Simulation summary

(010) orthorhombic GaCoMn2 surface (Imm2, #44) | r2SCAN | work function 4.56 eV
Zr4PtGa (P4/mcc), (332) surface | r2SCAN | work function 3.97 eV
CsCl-type CaPd (Pm-3m), (211) surface | r2SCAN | work function 2.82 eV
(100) tetragonal In7Pt2Sc surface (I4/mmm, #139) | r2SCAN | work function 4.41 eV